{"compound": "magnesia", "space_group": "Fm-3m, cubic", "system": "interstitial Cu atom", "method": "r2SCAN with HSE06 band edges", "remark": "further charges may be stable", "ZPL position for electron capture by a center of charge +2 [eV]": 5.33, "relaxation energy for electron capture in charge state +2 [eV]": 1.20, "average phonon energy for electron capture in charge state +2 [meV]": 80, "lower-bound estimate of the Huang–Rhys parameter S for electron trapping in charge state +2": 14.9, "classical barrier for nonradiative electron capture in the +2 charge state [eV]": 3.57, "peak emission energy Eem for electron capture at charge +2 (if radiative) [eV]": 4.13}
{"compound": "Gd2S3-type yttria", "space_group": "Pnma, orthorhombic", "system": "Mn substituting for Y, 4c lattice site at (0.26, 0.25, 0.95) in reduced coordinates", "method": "r2SCAN with HSE06 band edges", "remark": "further charges may be stable", "ZPL position for electron capture by a center of charge +1 [eV]": 2.31}
{"compound": "beta-calcium nitride", "system": "Co substituting for Ca", "method": "r2SCAN with HSE06 band edges", "ZPL position for electron capture by a center of charge +2 [eV]": 1.04, "relaxation energy for electron capture in charge state +2 [eV]": 0.58, "average phonon energy for electron capture in charge state +2 [meV]": 65, "lower-bound estimate of the Huang–Rhys parameter S for electron trapping in charge state +2": 8.9, "classical barrier for nonradiative electron capture in the +2 charge state [eV]": 0.09}
{"compound": "BaHfN2", "space_group": "P4/nmm", "system": "Hf vacancy", "method": "r2SCAN with HSE06 band edges", "ZPL energy for hole capture by the -1 charge state [eV]": 1.37, "relaxation energy for hole capture in charge state -1 [eV]": 0.62, "average vibrational quantum for hole capture by a center of charge -1 [meV]": 78, "crossing-point barrier for nonradiative multiphonon hole capture by the center in charge state -1 [eV]": 0.23, "peak photon energy emitted if hole capture by the -1 charge state is radiative [eV]": 0.75, "photoluminescence linewidth at 300 K for recombination of a valence-band hole with the defect in charge state -1 [eV]": 0.54}